Relaxed structures from a DFT study of Os on Ti's site in TiO2 (P42/mnm)

They can include metastable forms and reference structures, such as a clean host or a free molecule. Learned potentials proposed many of the starting structures, and made any amorphous part.

A periodic cell (O96OsTi47, charge +4), relaxed in HSE06:
144
Lattice="0 9.1924 8.8595 9.1924 0 -8.8595 0 9.1924 -8.8595" pbc="T T T"
O 7.777 7.79 -14.769
Ti 9.13 9.219 -14.777
O 8.325 10.091 -13.272
Ti 9.083 13.902 -11.895
O 7.774 7.772 -11.815
Ti 9.093 9.067 -11.818
Ti 4.685 9.181 -11.811
O 6.004 10.588 -11.814
O 7.803 12.388 -11.806
O 8.293 5.498 -10.336
Ti 6.935 6.846 -10.335
O 5.499 8.281 -10.337
O 3.703 10.078 -10.336
O 8.295 10.067 -10.336
Ti 6.928 11.455 -10.316
O 5.485 12.9 -10.337
O 8.312 14.664 -10.335
O 7.787 3.187 -8.857
Ti 4.73 4.674 -8.852
O 6.013 6.01 -8.856
O 3.194 7.777 -8.859
O 7.775 7.77 -8.856
Ti 4.561 9.075 -8.871
Ti 9.098 9.062 -8.852
O 1.412 10.591 -8.862
O 6.01 10.598 -8.858
O 3.191 12.373 -8.861
O 7.8 12.386 -8.872
Ti 4.626 13.776 -8.866
Ti 9.052 13.869 -8.774
Ti 2.318 11.464 -7.479
O 8.306 0.892 -7.376
Ti 6.927 2.36 -7.374
O 5.48 3.702 -7.397
O 3.691 5.457 -7.399
O 8.3 5.489 -7.372
Ti 2.232 6.845 -7.378
O 0.882 8.293 -7.382
O 5.475 8.298 -7.37
O 3.691 10.083 -7.387
O 8.318 10.086 -7.398
Ti 6.822 11.45 -7.391
O 5.482 12.896 -7.38
O 8.282 14.684 -7.364
Ti 6.828 16.147 -7.422
Ti 6.958 6.824 -7.299
Ti 4.57 9.171 -5.971
O 5.993 1.402 -5.903
O 3.183 3.186 -5.912
O 7.786 3.187 -5.905
Ti 4.57 4.651 -5.892
O 1.403 5.997 -5.905
O 5.994 6.008 -5.902
O 3.187 7.788 -5.906
O 7.777 7.789 -5.904
Ti 9.13 9.214 -5.891
O 1.406 10.602 -5.899
O 5.992 10.594 -5.909
O 3.181 12.38 -5.901
O 7.792 12.384 -5.898
Ti 9.186 13.689 -5.872
Ti 4.566 13.849 -5.92
O 5.995 15.201 -5.908
Ti 2.286 11.501 -4.606
Ti 6.952 16.027 -4.514
O 3.699 0.898 -4.425
Ti 6.901 2.358 -4.424
O 0.9 3.692 -4.425
O 5.489 3.708 -4.431
O 3.704 5.482 -4.435
O 8.291 5.499 -4.447
Ti 2.278 6.933 -4.446
Ti 6.83 6.953 -4.391
O 0.895 8.311 -4.413
O 5.474 8.312 -4.426
O 3.664 10.121 -4.391
O 8.3 10.079 -4.435
Ti 6.868 11.523 -4.42
O 0.91 12.882 -4.397
O 5.473 12.888 -4.414
O 3.698 14.657 -4.415
O 8.298 14.679 -4.44
O 5.486 17.499 -4.441
Ti 2.325 2.263 -4.334
O 3.192 3.181 -2.951
O 1.4 5.995 -2.956
O 5.998 6.013 -2.955
O 7.772 7.788 -2.954
Ti 4.608 9.252 -3.003
O 7.782 12.377 -2.957
Ti 4.721 13.881 -2.957
O 6.014 15.203 -2.956
O 3.187 16.966 -2.954
Ti 0.084 4.619 -2.936
Ti 4.613 4.596 -2.941
O 3.19 7.795 -2.949
Ti 9.19 9.163 -2.945
O 5.986 10.592 -2.948
O 1.397 15.173 -2.94
O 1.43 10.605 -2.786
O 3.18 12.358 -2.785
Ti 2.363 2.226 -1.477
O 0.893 3.707 -1.478
O 3.709 5.486 -1.478
Ti 2.368 6.926 -1.484
Ti 6.814 6.967 -1.476
O 0.881 8.293 -1.476
O 5.468 8.316 -1.476
O 3.645 10.145 -1.476
O 8.307 10.081 -1.477
Os 2.245 11.539 -1.476
Ti 6.973 11.503 -1.481
O 0.972 12.81 -1.475
O 5.497 12.911 -1.476
O 3.714 14.679 -1.476
Ti 2.312 16.016 -1.5
O 0.881 17.486 -1.475
O 1.43 10.605 -0.165
O 3.18 12.357 -0.165
Ti 0.092 4.625 -0.021
O 1.401 5.995 0.005
O 5.998 6.011 0.002
O 3.186 7.791 -0.005
O 7.771 7.787 0.002
Ti 4.647 9.285 0.035
O 5.987 10.592 -0.006
O 1.395 15.168 -0.006
Ti 0.015 18.338 -0.006
O 3.67 10.123 1.444
O 0.9 12.874 1.447
O 0.904 3.693 1.472
O 3.707 5.487 1.482
Ti 2.315 6.959 1.465
O 0.899 8.315 1.461
O 5.475 8.314 1.473
Ti 2.285 11.5 1.654
Ti 0.118 4.616 2.925
O 1.399 5.989 2.95
O 1.405 10.603 2.948
O 3.186 7.788 2.956
Ti 4.64 9.256 2.998
Ti 2.321 6.959 4.435
O 0.888 8.301 4.427
O 1.412 10.592 5.909

A periodic cell (O96OsTi47, charge +3, net moment 1 μB), relaxed in HSE06:
144
Lattice="0 9.1924 8.8595 9.1924 0 -8.8595 0 9.1924 -8.8595" pbc="T T T"
O 7.782 7.789 -14.771
Ti 9.146 9.238 -14.77
O 5.49 8.311 -13.292
O 8.319 10.094 -13.284
Ti 9.13 13.89 -11.883
Ti 9.165 4.536 -11.787
O 7.785 7.783 -11.812
Ti 9.149 9.103 -11.816
Ti 4.678 9.201 -11.81
O 6.007 10.597 -11.815
O 7.811 12.388 -11.807
O 8.298 5.495 -10.337
Ti 6.916 6.872 -10.337
O 5.5 8.291 -10.337
O 3.707 10.085 -10.337
O 8.299 10.078 -10.337
Ti 6.952 11.462 -10.32
O 5.491 12.905 -10.338
O 8.328 14.657 -10.337
O 7.786 3.186 -8.859
Ti 4.691 4.637 -8.858
O 6.009 6.006 -8.862
O 3.195 7.785 -8.86
O 7.786 7.781 -8.862
Ti 4.59 9.114 -8.864
Ti 9.146 9.104 -8.861
O 1.412 10.599 -8.86
O 6.01 10.601 -8.861
O 3.192 12.381 -8.861
O 7.81 12.387 -8.872
Ti 4.63 13.782 -8.863
Ti 9.093 13.853 -8.79
Ti 2.312 11.481 -7.454
O 8.304 0.896 -7.38
Ti 6.937 2.374 -7.381
O 5.485 3.707 -7.393
O 3.698 5.473 -7.39
O 8.303 5.495 -7.38
Ti 2.245 6.876 -7.391
O 0.887 8.294 -7.388
O 5.482 8.302 -7.382
O 3.697 10.088 -7.392
O 8.311 10.087 -7.389
Ti 6.827 11.463 -7.386
O 5.489 12.899 -7.386
O 8.292 14.685 -7.379
Ti 6.878 16.111 -7.4
Ti 6.935 6.855 -7.332
Ti 4.508 9.149 -5.961
O 5.999 1.408 -5.899
O 3.19 3.191 -5.911
O 7.788 3.197 -5.909
Ti 4.557 4.649 -5.903
O 1.403 6.004 -5.906
O 6.003 6.011 -5.903
O 3.192 7.793 -5.915
O 7.782 7.788 -5.904
Ti 9.14 9.236 -5.901
O 1.409 10.603 -5.903
O 6.001 10.602 -5.91
O 3.188 12.386 -5.904
O 7.79 12.39 -5.9
Ti 9.166 13.682 -5.869
Ti 4.559 13.847 -5.913
O 6.004 15.203 -5.911
Ti 2.287 11.511 -4.552
Ti 6.94 16.046 -4.481
O 3.704 0.903 -4.423
Ti 2.312 2.286 -4.36
Ti 6.909 2.357 -4.423
O 0.898 3.695 -4.426
O 5.498 3.713 -4.427
O 3.704 5.489 -4.435
O 8.3 5.5 -4.435
Ti 2.224 6.858 -4.432
Ti 6.877 6.915 -4.413
O 0.893 8.307 -4.422
O 5.479 8.305 -4.428
O 3.687 10.097 -4.417
O 8.296 10.081 -4.433
Ti 6.827 11.477 -4.426
O 0.905 12.895 -4.421
O 5.476 12.89 -4.421
O 3.705 14.673 -4.425
O 8.297 14.682 -4.435
O 3.193 3.187 -2.954
O 1.412 6.006 -2.956
O 6.005 6.013 -2.954
O 7.779 7.788 -2.954
Ti 4.595 9.155 -3.036
O 7.79 12.384 -2.957
Ti 4.685 13.838 -2.953
O 6.01 15.198 -2.953
O 3.191 16.975 -2.954
Ti 4.629 4.586 -2.947
O 3.196 7.81 -2.941
O 1.426 10.613 -2.883
O 5.983 10.597 -2.947
O 3.178 12.366 -2.886
O 1.405 15.175 -2.943
Ti 2.356 2.243 -1.477
O 0.891 3.71 -1.478
O 3.71 5.493 -1.478
Ti 2.35 6.884 -1.494
Ti 6.83 6.959 -1.477
O 0.885 8.297 -1.477
O 5.47 8.322 -1.478
O 8.3 10.082 -1.478
O 3.609 10.184 -1.477
Os 2.284 11.506 -1.478
Ti 6.923 11.45 -1.461
O 0.998 12.795 -1.478
O 5.495 12.907 -1.478
O 3.713 14.685 -1.478
Ti 2.333 16.032 -1.495
O 0.887 17.493 -1.477
O 1.425 10.614 -0.071
O 3.179 12.366 -0.071
Ti 0.071 4.639 -0.026
O 1.408 6.002 0.002
O 6.005 6.013 -0.002
O 3.195 7.809 -0.009
O 7.78 7.788 -0.002
O 5.983 10.596 -0.015
O 1.405 15.173 -0.007
Ti 0.017 18.35 -0.007
Ti 4.646 9.207 0.08
O 0.904 3.702 1.471
O 3.712 5.497 1.478
Ti 2.318 6.966 1.471
O 0.902 8.316 1.465
O 5.488 8.313 1.473
O 3.695 10.106 1.462
O 0.897 12.887 1.466
Ti 2.286 11.507 1.597
Ti 0.109 4.626 2.913
O 1.402 6.002 2.945
O 1.407 10.604 2.948
O 3.19 7.792 2.955
Ti 4.643 9.281 3.006
Ti 2.325 6.964 4.432
O 0.893 8.303 4.431
Ti 0.009 9.163 5.909
O 1.412 10.6 5.905

A periodic cell (O96OsTi47, charge +3, net moment 1 μB), relaxed in HSE06:
144
Lattice="0 9.1924 8.8595 9.1924 0 -8.8595 0 9.1924 -8.8595" pbc="T T T"
O 7.791 7.798 -14.783
Ti 9.177 9.178 -14.644
O 8.297 5.492 -13.289
Ti 6.88 6.995 -13.251
O 5.494 8.298 -13.284
O 8.3 10.08 -13.29
Ti 9.122 4.628 -11.805
O 7.79 7.796 -11.811
Ti 4.532 9.199 -11.816
O 5.998 10.601 -11.816
O 7.785 12.384 -11.809
O 8.304 5.487 -10.339
Ti 6.866 6.96 -10.31
O 5.491 8.3 -10.34
O 3.685 10.089 -10.332
O 8.306 10.085 -10.335
Ti 6.906 11.533 -10.334
O 5.481 12.897 -10.335
O 8.297 14.695 -10.329
O 7.778 3.194 -8.859
Ti 4.623 4.623 -8.86
O 5.998 5.997 -8.861
O 3.195 7.777 -8.862
O 7.782 7.781 -8.861
O 6 10.601 -8.862
O 7.782 12.381 -8.859
Ti 4.632 9.257 -8.847
O 8.319 0.879 -7.448
Ti 6.862 2.39 -7.386
O 5.486 3.711 -7.384
O 3.712 5.486 -7.384
O 8.301 5.491 -7.382
Ti 2.394 6.866 -7.38
Ti 6.962 6.863 -7.412
O 0.881 8.317 -7.449
O 5.488 8.303 -7.382
O 3.688 10.088 -7.395
O 8.306 10.085 -7.386
Ti 6.912 11.536 -7.385
O 5.482 12.898 -7.386
O 8.295 14.699 -7.39
Ti 2.339 11.49 -7.296
Ti 6.799 16.015 -7.315
O 6.015 1.403 -5.913
O 3.181 3.189 -5.901
O 7.792 3.18 -5.919
Ti 4.643 4.643 -5.864
O 1.401 6.017 -5.914
O 6.003 5.996 -5.899
O 3.184 7.787 -5.917
O 7.797 7.789 -5.911
Ti 4.632 9.122 -5.912
O 1.394 10.577 -5.93
O 6.001 10.599 -5.903
O 3.189 12.372 -5.911
O 7.783 12.389 -5.914
Ti 4.582 13.77 -5.915
Ti 9.135 13.786 -5.904
O 5.993 15.191 -5.905
Ti 6.995 6.88 -4.471
Ti 6.826 2.24 -4.431
O 5.479 3.702 -4.425
O 3.705 5.481 -4.425
O 8.299 5.493 -4.438
Ti 2.24 6.83 -4.434
O 0.888 8.299 -4.43
O 5.493 8.296 -4.432
O 3.697 10.08 -4.422
O 8.3 10.079 -4.432
Ti 2.335 11.414 -4.371
Ti 6.831 11.43 -4.422
O 0.888 12.887 -4.429
O 5.482 12.896 -4.437
O 3.703 14.671 -4.436
Ti 2.241 16.017 -4.424
Ti 9.18 9.176 -3.078
O 3.18 3.188 -2.951
O 1.407 5.999 -2.958
O 6 5.991 -2.957
Ti 4.591 9.132 -2.953
O 3.19 12.373 -2.961
Ti 4.645 13.835 -2.998
O 5.997 15.195 -2.963
Ti 4.579 4.58 -2.947
O 3.197 7.782 -2.948
O 7.799 7.79 -2.938
Ti 0.016 9.208 -2.88
O 1.404 10.589 -2.948
O 6.017 10.592 -2.947
O 7.788 12.374 -2.945
Ti 0.009 13.717 -2.941
O 1.403 15.206 -2.949
O 3.18 16.983 -2.944
Ti 2.299 2.336 -1.566
O 0.896 3.687 -1.467
O 3.706 5.481 -1.475
Ti 6.824 6.799 -1.548
Ti 2.344 6.909 -1.47
O 0.894 8.305 -1.476
O 5.508 8.294 -1.472
O 3.711 10.091 -1.479
Ti 2.375 11.492 -1.472
Ti 6.865 11.584 -1.475
O 0.897 12.903 -1.478
O 5.487 12.904 -1.477
O 3.712 14.678 -1.477
Ti 2.389 16.052 -1.47
O 8.318 10.072 -1.412
O 0.88 17.51 -1.413
O 1.304 1.303 -0.001
O 3.17 3.169 -0.001
Ti 4.525 4.525 -0.001
Ti 0.067 4.629 -0.01
O 1.41 5.998 -0.001
O 6.034 6.032 -0.001
O 3.189 7.781 -0.002
O 7.896 7.895 -0.001
Ti 4.664 9.232 0.01
Os 9.181 9.18 -0.001
Ti 0.061 9.252 -0.001
O 1.409 10.6 -0.001
O 6.002 10.604 -0.002
O 3.202 12.393 -0.001
Ti 0.04 13.855 -0.009
O 1.413 15.194 -0.001
O 0.898 3.685 1.47
O 3.705 5.48 1.474
Ti 2.343 6.906 1.48
O 0.894 8.305 1.474
O 5.504 8.296 1.467
O 3.713 10.089 1.476
Ti 2.3 11.568 1.469
O 0.901 12.902 1.476
O 3.194 7.784 2.947
Ti 0.017 9.207 2.878
Ti 4.527 9.203 2.942
O 1.397 10.595 2.946
Ti 0.01 4.533 2.959
O 1.41 5.997 2.954
O 0.889 8.299 4.428
O 3.696 10.08 4.427
Ti 2.223 11.527 4.368
O 0.888 12.888 4.419
O 1.386 10.586 5.927

A periodic cell (O96OsTi47, charge +1, net moment 3 μB), relaxed in HSE06:
144
Lattice="0 9.1924 8.8595 9.1924 0 -8.8595 0 9.1924 -8.8595" pbc="T T T"
O 7.787 7.791 -14.766
Ti 9.164 9.163 -14.695
Ti 6.86 6.954 -13.278
O 8.299 10.081 -13.29
Ti 9.133 4.61 -11.801
O 7.783 7.789 -11.815
Ti 4.534 9.193 -11.815
O 6 10.599 -11.815
O 7.788 12.38 -11.81
O 8.302 5.491 -10.338
Ti 6.897 6.958 -10.332
O 5.493 8.301 -10.337
O 3.699 10.085 -10.336
O 8.304 10.086 -10.337
Ti 6.911 11.528 -10.338
O 5.486 12.894 -10.336
O 8.298 14.678 -10.337
O 7.781 3.188 -8.86
Ti 4.647 4.646 -8.861
O 5.999 5.998 -8.861
O 3.189 7.78 -8.861
O 7.785 7.784 -8.861
Ti 4.646 9.249 -8.857
O 6.001 10.597 -8.861
O 7.785 12.379 -8.86
O 8.295 0.893 -7.388
Ti 6.901 2.346 -7.385
O 5.489 3.706 -7.383
O 3.708 5.489 -7.384
O 8.302 5.492 -7.385
Ti 2.352 6.904 -7.379
Ti 6.961 6.891 -7.389
O 0.895 8.294 -7.388
O 5.492 8.302 -7.384
O 3.702 10.084 -7.387
O 8.305 10.086 -7.384
Ti 6.922 11.528 -7.38
O 5.487 12.895 -7.385
O 8.298 14.68 -7.384
Ti 6.831 16.071 -7.376
Ti 2.307 11.452 -7.34
O 6.001 1.405 -5.905
O 3.187 3.192 -5.905
O 7.788 3.188 -5.912
Ti 4.629 4.627 -5.898
O 1.404 6.003 -5.905
O 6.001 5.995 -5.905
O 3.192 7.784 -5.912
O 7.79 7.782 -5.907
Ti 4.616 9.133 -5.914
O 1.406 10.591 -5.915
O 6.003 10.596 -5.905
O 3.191 12.375 -5.912
O 7.786 12.384 -5.912
Ti 4.597 13.78 -5.91
Ti 9.142 13.803 -5.904
O 5.997 15.194 -5.911
Ti 6.826 2.248 -4.428
O 5.484 3.701 -4.428
O 3.703 5.484 -4.428
O 8.297 5.486 -4.432
Ti 2.248 6.834 -4.425
Ti 6.953 6.857 -4.443
O 0.889 8.297 -4.43
O 5.488 8.295 -4.43
O 3.7 10.081 -4.43
O 8.298 10.08 -4.431
Ti 2.351 11.438 -4.416
Ti 6.835 11.44 -4.428
O 0.889 12.891 -4.432
O 5.485 12.895 -4.434
O 3.702 14.675 -4.434
O 8.296 14.68 -4.432
Ti 2.249 16.018 -4.426
O 5.487 17.489 -4.431
O 3.184 3.19 -2.95
Ti 4.587 4.593 -2.952
O 1.404 6.001 -2.957
O 6.002 5.996 -2.951
O 3.192 7.784 -2.951
O 7.792 7.786 -2.955
Ti 4.607 9.14 -2.952
Ti 9.161 9.161 -3.026
O 1.405 10.592 -2.954
O 6.004 10.595 -2.957
O 3.193 12.378 -2.957
O 7.784 12.383 -2.951
Ti 4.63 13.823 -2.965
O 1.406 15.192 -2.957
O 5.996 15.193 -2.957
O 3.188 16.979 -2.95
Ti 0.028 9.226 -2.917
Ti 0.008 13.733 -2.944
Ti 2.264 2.301 -1.524
O 0.892 3.701 -1.476
O 3.704 5.486 -1.476
Ti 6.876 6.832 -1.486
Ti 2.336 6.918 -1.473
O 0.895 8.304 -1.478
O 5.488 8.297 -1.478
O 3.708 10.09 -1.478
O 8.295 10.086 -1.474
Ti 2.36 11.505 -1.477
Ti 6.902 11.541 -1.475
O 0.899 12.898 -1.478
O 5.49 12.9 -1.478
O 3.707 14.681 -1.478
Ti 2.345 16.092 -1.468
O 0.894 17.487 -1.474
O 1.381 1.38 -0.001
O 3.185 3.184 -0.001
Ti 4.528 4.526 -0.001
Ti 0.061 4.641 0.001
O 1.406 6 -0.002
O 6.016 6.015 -0.001
O 3.187 7.784 -0.002
O 7.807 7.806 -0.001
Ti 0.055 9.246 -0.001
Ti 4.644 9.239 0
Os 9.184 9.183 -0.001
O 1.406 10.597 -0.001
O 6 10.598 -0.001
O 3.193 12.385 -0.002
Ti 0.046 13.839 0.004
O 1.406 15.192 -0.002
O 0.894 3.699 1.474
O 3.703 5.485 1.474
Ti 2.339 6.909 1.485
O 0.895 8.303 1.475
O 5.487 8.297 1.475
O 3.707 10.09 1.476
Ti 2.31 11.553 1.473
O 0.899 12.899 1.475
O 3.19 7.787 2.947
Ti 0.033 9.217 2.914
Ti 4.542 9.203 2.948
Ti 0.006 4.533 2.96
O 1.408 5.999 2.953
O 1.4 10.596 2.951
O 0.889 8.298 4.429
O 3.699 10.08 4.429
Ti 2.245 11.54 4.411
O 0.89 12.891 4.427
O 1.399 10.597 5.912

A periodic cell (O96OsTi47, net moment 2 μB), relaxed in HSE06:
144
Lattice="0 9.1924 8.8595 9.1924 0 -8.8595 0 9.1924 -8.8595" pbc="T T T"
O 7.787 7.788 -14.772
O 8.301 5.494 -13.294
Ti 6.942 6.867 -13.282
O 5.493 8.303 -13.292
O 8.294 10.087 -13.278
O 7.789 7.786 -11.815
Ti 4.65 9.171 -11.81
Ti 9.132 9.196 -11.83
O 5.997 10.599 -11.813
O 7.782 12.386 -11.809
O 8.298 5.49 -10.333
Ti 6.855 6.846 -10.345
O 5.49 8.298 -10.339
O 3.703 10.085 -10.333
O 8.299 10.086 -10.338
Ti 6.948 11.537 -10.347
O 5.489 12.897 -10.329
O 8.304 14.688 -10.334
O 7.781 3.195 -8.861
Ti 9.19 4.648 -8.855
O 5.999 6.002 -8.861
O 3.194 7.782 -8.861
O 7.785 7.788 -8.855
Ti 4.586 9.249 -8.857
O 5.999 10.594 -8.855
O 7.791 12.388 -8.865
Ti 4.612 13.759 -8.863
Ti 9.146 13.827 -8.864
Ti 6.816 2.277 -7.396
O 5.483 3.71 -7.383
O 3.708 5.484 -7.381
O 8.298 5.489 -7.385
Ti 2.276 6.816 -7.39
Ti 6.901 6.943 -7.398
O 5.489 8.296 -7.381
O 3.699 10.081 -7.385
O 8.299 10.086 -7.384
Ti 6.894 11.416 -7.379
Ti 2.317 11.547 -7.36
O 5.488 12.898 -7.389
O 8.302 14.683 -7.386
Ti 6.875 16.117 -7.369
O 8.264 0.931 -7.332
O 0.928 8.267 -7.33
Ti 0.008 9.21 -5.962
O 5.989 1.414 -5.9
O 3.187 3.186 -5.904
O 7.778 3.203 -5.897
Ti 9.132 4.525 -5.907
Ti 4.64 4.652 -5.882
O 1.412 5.992 -5.899
O 6.002 6.002 -5.902
O 3.202 7.78 -5.896
O 7.788 7.786 -5.908
Ti 4.547 9.12 -5.904
O 1.405 10.598 -5.909
O 6.006 10.602 -5.91
O 3.188 12.379 -5.913
O 7.791 12.387 -5.909
Ti 9.169 13.74 -5.907
Ti 4.64 13.79 -5.906
O 6.006 15.196 -5.913
Ti 2.346 2.268 -4.445
Ti 6.863 2.288 -4.423
O 5.486 3.706 -4.426
O 3.709 5.485 -4.423
O 8.303 5.496 -4.431
Ti 2.237 6.927 -4.421
Ti 6.958 6.901 -4.44
O 0.893 8.298 -4.421
O 5.494 8.305 -4.428
O 3.696 10.082 -4.433
O 8.3 10.088 -4.441
Ti 2.308 11.443 -4.423
Ti 6.915 11.444 -4.44
O 0.887 12.89 -4.431
O 5.485 12.9 -4.438
O 3.708 14.677 -4.436
Ti 0.056 4.587 -2.952
Ti 4.56 4.613 -2.952
O 1.404 6 -2.953
O 7.789 7.787 -2.953
Ti 4.665 9.222 -2.955
O 1.406 10.597 -2.953
O 5.99 10.606 -2.967
O 3.191 12.383 -2.961
O 7.782 12.397 -2.96
Ti 0.07 13.807 -2.958
Ti 4.543 13.753 -2.986
O 1.414 15.181 -2.967
O 6.008 15.196 -2.956
O 3.205 16.973 -2.96
O 3.19 3.187 -2.949
O 6.004 6.004 -2.947
O 3.189 7.785 -2.949
Ti 9.185 9.191 -2.896
Ti 2.289 2.287 -1.5
O 0.894 3.702 -1.479
O 3.705 5.489 -1.475
Ti 6.841 6.868 -1.501
Ti 2.34 6.955 -1.485
O 0.894 8.299 -1.471
O 5.495 8.305 -1.481
O 3.704 10.089 -1.476
O 8.262 10.12 -1.531
Ti 2.247 11.468 -1.466
Ti 6.923 11.585 -1.472
O 0.896 12.896 -1.481
O 5.483 12.902 -1.476
O 3.708 14.676 -1.479
Ti 2.384 16.119 -1.465
O 0.926 17.454 -1.53
Os 0 0 -0.001
O 1.379 1.381 -0.007
O 3.182 3.182 0.002
O 1.404 5.997 0.005
O 6.011 6.014 -0.003
O 3.196 7.791 -0.005
O 7.811 7.815 0.006
Ti 0.018 9.157 -0.001
Ti 4.556 9.227 -0.003
O 1.406 10.602 -0.004
O 5.996 10.604 0.001
O 3.191 12.388 0.001
Ti 4.593 13.777 -0.003
O 1.41 15.191 0.002
O 0.889 3.698 1.477
O 3.703 5.489 1.472
Ti 2.294 6.824 1.484
O 0.894 8.302 1.473
O 5.491 8.301 1.477
O 3.703 10.086 1.474
Ti 2.305 11.55 1.478
O 0.896 12.896 1.478
O 1.414 6.003 2.949
O 3.198 7.787 2.95
Ti 4.565 9.145 2.952
Ti 0.053 9.21 2.965
O 1.407 10.596 2.954
Ti 2.265 6.893 4.423
O 0.898 8.296 4.417
O 3.698 10.083 4.429
O 0.89 12.893 4.432
O 1.407 10.595 5.914

A periodic cell (O96OsTi47, charge -1, net moment 1 μB), relaxed in HSE06:
144
Lattice="0 9.1924 8.8595 9.1924 0 -8.8595 0 9.1924 -8.8595" pbc="T T T"
O 7.795 7.785 -14.786
O 8.304 5.489 -13.295
O 5.5 8.303 -13.299
O 8.293 10.093 -13.29
Ti 6.943 11.518 -13.286
Ti 9.126 9.185 -11.867
Ti 9.184 4.649 -11.824
O 7.786 7.79 -11.819
Ti 4.578 9.238 -11.803
O 5.992 10.598 -11.81
O 7.776 12.381 -11.812
Ti 6.835 11.549 -10.362
O 8.297 5.493 -10.34
Ti 6.859 6.87 -10.326
O 5.493 8.297 -10.335
O 3.702 10.073 -10.337
O 8.299 10.079 -10.336
O 5.488 12.892 -10.336
O 8.307 14.675 -10.338
O 7.77 3.205 -8.862
Ti 4.599 4.614 -8.864
O 6.002 5.999 -8.865
O 3.211 7.771 -8.862
O 7.787 7.784 -8.858
Os 0.001 9.191 -8.851
Ti 4.59 9.152 -8.863
Ti 9.156 9.244 -8.874
O 5.995 10.592 -8.859
O 7.787 12.385 -8.863
Ti 9.142 13.724 -8.875
O 1.415 10.607 -8.849
Ti 6.852 2.309 -7.422
O 5.481 3.714 -7.378
O 3.713 5.48 -7.384
O 8.302 5.494 -7.383
Ti 2.273 6.788 -7.379
Ti 6.955 6.924 -7.367
O 5.494 8.293 -7.383
O 3.706 10.077 -7.384
O 8.294 10.085 -7.393
Ti 6.86 11.41 -7.384
Ti 2.379 11.486 -7.406
O 5.486 12.891 -7.384
O 8.303 14.677 -7.385
Ti 6.953 16.08 -7.363
O 8.228 0.968 -7.313
O 0.954 8.238 -7.346
Ti 0.002 9.206 -6.047
O 5.971 1.419 -5.894
O 3.185 3.182 -5.903
O 7.774 3.22 -5.889
Ti 4.659 4.626 -5.876
O 1.415 5.979 -5.898
O 6.007 6.002 -5.901
O 3.209 7.772 -5.894
O 7.791 7.786 -5.908
Ti 4.566 9.112 -5.893
O 1.409 10.589 -5.917
O 6.007 10.594 -5.911
O 3.19 12.38 -5.899
O 7.792 12.381 -5.909
Ti 9.18 13.742 -5.902
Ti 4.647 13.762 -5.918
O 6.002 15.193 -5.904
Ti 2.26 11.471 -4.464
O 5.486 3.709 -4.427
O 3.706 5.482 -4.426
O 8.309 5.502 -4.423
Ti 6.918 6.885 -4.398
Ti 2.25 6.951 -4.412
O 0.894 8.293 -4.425
O 5.495 8.303 -4.426
O 3.698 10.075 -4.434
O 8.298 10.085 -4.436
Ti 6.961 11.439 -4.445
O 0.887 12.883 -4.437
O 5.487 12.894 -4.436
O 3.708 14.677 -4.431
Ti 2.364 16.094 -4.435
Ti 6.849 16.094 -4.413
O 3.189 3.19 -2.955
Ti 4.525 4.604 -2.959
O 1.399 5.999 -2.95
O 6.005 6.003 -2.961
O 3.184 7.785 -2.951
Ti 4.625 9.26 -2.96
O 1.403 10.597 -2.956
O 5.987 10.603 -2.964
O 3.189 12.378 -2.959
O 7.779 12.396 -2.964
Ti 4.555 13.722 -2.979
O 1.421 15.165 -2.967
O 6.008 15.2 -2.96
O 3.22 16.963 -2.968
O 7.786 7.791 -2.944
Ti 0.046 13.866 -2.946
Ti 9.189 9.155 -2.836
Ti 2.237 2.302 -1.497
O 0.887 3.702 -1.475
O 3.704 5.489 -1.474
Ti 6.83 6.885 -1.458
Ti 2.271 6.987 -1.477
O 0.895 8.298 -1.476
O 5.486 8.301 -1.476
O 3.699 10.087 -1.481
O 8.253 10.135 -1.514
Ti 2.261 11.456 -1.494
Ti 6.91 11.552 -1.478
O 0.891 12.887 -1.478
O 5.483 12.9 -1.482
O 3.715 14.667 -1.481
Ti 2.337 16.081 -1.451
O 0.962 17.423 -1.542
O 3.191 3.191 -0.002
Ti 0.044 4.63 0.008
Ti 4.558 4.638 0.011
O 1.399 5.998 0
O 6 5.998 -0.002
O 3.193 7.793 -0.004
O 7.778 7.775 -0.007
Ti 4.584 9.18 0.01
O 1.405 10.598 -0.005
O 5.987 10.612 -0.002
O 3.191 12.382 0.001
O 1.424 15.177 -0.003
O 0.886 3.708 1.476
O 3.707 5.486 1.471
Ti 2.255 6.912 1.51
O 0.899 8.297 1.482
O 5.489 8.309 1.475
O 3.701 10.086 1.474
Ti 2.342 11.528 1.461
O 0.894 12.888 1.476
Ti 0.007 4.559 2.945
O 1.41 5.996 2.947
Ti 4.657 9.226 2.945
O 3.193 7.78 2.95
Ti 0.068 9.178 3.009
O 1.405 10.594 2.958
O 0.901 8.295 4.428
O 3.694 10.08 4.437
Ti 2.295 11.487 4.406
O 0.889 12.889 4.432
O 1.398 10.598 5.92
